First-principles data

PBEsol on HSE06 geometries run on 4H-silicon carbide [P63mc, hexagonal], Pd(Si) defect, 4H polytype, charge 0, spin 1, on the hexagonal site of Si, about Cs symmetry, nucleus: Pd with 4 C at 2.03 to 2.10 Å, part of the defect and with the most spin (remark: transition-metal guests' couplings missed their lab check; the ground state is unsure; the orbital term is left out, and may be large) finished: ¹⁰⁵Pd axial hyperfine constant b (with A∥ = a + 2b) = 12.1 MHz
PBEsol on HSE06 geometries run on β-silicon nitride, Pd(Si) defect, charge +1, spin 1/2, about Cs symmetry, nucleus: Pd with 4 N at 1.83 to 1.98 Å, part of the defect and with the most spin (remark: transition-metal guests' couplings missed their lab check; the orbital term is left out, and may be large) finished: ¹⁰⁵Pd axial hyperfine constant b (with A∥ = a + 2b) = 13.4 MHz